DFT results

In5PAs4 (space group Imm2, orthorhombic); MACE-MPA-0 (machine-learned potential); lowest Γ-point phonon frequency excluding acoustic modes (imaginary reported as negative) 42.85 cm^-1
PbFCl-type BaFCl, lattice parameters set to BaFBr values; GGA-PBEsol; lowest Γ-point phonon frequency excluding acoustic modes (imaginary reported as negative) 73.94 cm^-1; relative permittivity ε_r (electronic contribution, averaged over directions) 2.930; n_avg (long-wavelength limit, mean over directions) 1.712; optical birefringence (extraordinary minus ordinary) -0.015 [experiment: unstrained BaFCl (tetragonal, P4/nmm): refractive index = 1.64 (at 589 nm, single index listed)]
Cd4ZnS4Se (space group R3m, rhombohedral); SevenNet-0 (machine-learned potential); lowest Γ-point phonon frequency excluding acoustic modes (imaginary reported as negative) 24.36 cm^-1
Y2TeS (space group R3m, rhombohedral); PET-MAD-S 1.6 (machine-learned potential); lowest Γ-point phonon frequency excluding acoustic modes (imaginary reported as negative) 121.5 cm^-1
Li2AuTaSe2S2 (space group Fmm2, orthorhombic); PET-MAD-S 1.6 (machine-learned potential); lowest Γ-point phonon frequency excluding acoustic modes (imaginary reported as negative) 12.45 cm^-1
Mo3VTe8 (space group Pmm2, orthorhombic); rVV10; lowest Γ-point phonon frequency excluding acoustic modes (imaginary reported as negative) 23.13 cm^-1
Cs2N3I (space group P4/mbm, tetragonal); GGA-PBEsol; lowest Γ-point phonon frequency excluding acoustic modes (imaginary reported as negative) 42.18 cm^-1; relative permittivity ε_r (electronic contribution, averaged over directions) 3.091; n_avg (long-wavelength limit, mean over directions) 1.758; optical birefringence (extraordinary minus ordinary) -0.122
CrMn2AlB4 (space group Pmmm, orthorhombic); HSE; lowest Γ-point phonon frequency excluding acoustic modes (imaginary reported as negative) 164.6 cm^-1
Li6AsSb (space group P-6m2); BEEF-vdW; lowest Γ-point phonon frequency excluding acoustic modes (imaginary reported as negative) -323.5 cm^-1
CuAg2Se (space group C2/m, monoclinic); MACE-MPA-0 (machine-learned potential); lowest Γ-point phonon frequency excluding acoustic modes (imaginary reported as negative) 30.74 cm^-1
RhPd2Pt2 (space group C2/m, monoclinic); MACE-MPA-0 (machine-learned potential); lowest Γ-point phonon frequency excluding acoustic modes (imaginary reported as negative) 96.48 cm^-1
YbSb2O4I (space group P4/mmm); GGA-PBEsol; lowest Γ-point phonon frequency excluding acoustic modes (imaginary reported as negative) 59.95 cm^-1
C12H16Cl4N2O6Pt (space group P-1, triclinic); r²SCAN+D3(BJ); lowest Γ-point phonon frequency excluding acoustic modes (imaginary reported as negative) 43.87 cm^-1
HfCrIr6 (space group P4/mmm); SevenNet-l3i5 (machine-learned potential); lowest Γ-point phonon frequency excluding acoustic modes (imaginary reported as negative) 85.50 cm^-1
VNi2Al (space group P4/mmm, tetragonal); vdW-DF-cx; lowest Γ-point phonon frequency excluding acoustic modes (imaginary reported as negative) 165.0 cm^-1
MgCd5Se2Te4 (space group P3m1, trigonal); GAM; lowest Γ-point phonon frequency excluding acoustic modes (imaginary reported as negative) 13.65 cm^-1
GeBiTe3 (space group R-3); MACE-MPA-0+D3(BJ) (machine-learned potential); lowest Γ-point phonon frequency excluding acoustic modes (imaginary reported as negative) 38.63 cm^-1
CsBe4Sb3 (space group P4/mmm, tetragonal); MACE-MPA-0 (machine-learned potential); lowest Γ-point phonon frequency excluding acoustic modes (imaginary reported as negative) -68.40 cm^-1
Mg2Cd5S5Se2 (space group R3m, rhombohedral); PET-OMAD-S (machine-learned potential); lowest Γ-point phonon frequency excluding acoustic modes (imaginary reported as negative) 37.69 cm^-1
MgIn2GeN4 (space group Pmm2, orthorhombic); GGA-PBEsol; lowest Γ-point phonon frequency excluding acoustic modes (imaginary reported as negative) -346.3 cm^-1
PbBe3S3Se (space group Pmm2, orthorhombic); GGA-PBEsol; lowest Γ-point phonon frequency excluding acoustic modes (imaginary reported as negative) 37.91 cm^-1
C8H9NSe (space group P-1, triclinic); r²SCAN+D3(BJ); lowest Γ-point phonon frequency excluding acoustic modes (imaginary reported as negative) 47.29 cm^-1
Mn2PdAuSb2 (space group P-4m2, tetragonal); MACE-MPA-0 (machine-learned potential); lowest Γ-point phonon frequency excluding acoustic modes (imaginary reported as negative) 58.54 cm^-1
Sc5Bi (space group Cmmm, orthorhombic); GGA-PBEsol; lowest Γ-point phonon frequency excluding acoustic modes (imaginary reported as negative) 89.28 cm^-1